First-principles data

DFT-r2SCAN gives K3IrF7 in Cm, monoclinic a hole mass along the b-axis of 41 m₀ and a hole mass 2° off [10−1] of 41 m₀.